DFT results

r2SCAN+rVV10 with HSE06 band edges run on platinum diselenide/zirconium disulfide bilayer finished: conduction band offset ΔEc (positive if lower in ZrS2) = 0.821 eV
r2SCAN+rVV10 with HSE06 band edges run on PtSeS on WTe2 (remark: unreliable, as it has next to no gap) finished: conduction band offset ΔEc (positive if lower in WTe2) = -0.815 eV
r2SCAN+rVV10 with HSE06 band edges run on palladium diselenide/hafnium diselenide bilayer finished: conduction band offset ΔEc (positive if lower in HfSe2) = 1.01 eV
r2SCAN+rVV10 with HSE06 band edges run on platinum disulfide/tin monosulfide bilayer finished: conduction band offset ΔEc (positive if lower in SnS) = -0.928 eV
r2SCAN+rVV10 with HSE06 band edges run on platinum disulfide/Mo0.75W0.25S2 bilayer finished: conduction band offset ΔEc (positive if lower in Mo0.75W0.25S2) = -0.186 eV
r2SCAN+rVV10 with HSE06 band edges run on WSSe/PtTeS bilayer (remark: unreliable, as it has next to no gap) finished: conduction band offset ΔEc (positive if lower in PtTeS) = 1.71 eV
r2SCAN+rVV10 with HSE06 band edges run on PtTeS/MoSSe bilayer finished: conduction band offset ΔEc (positive if lower in MoSSe) = -1.44 eV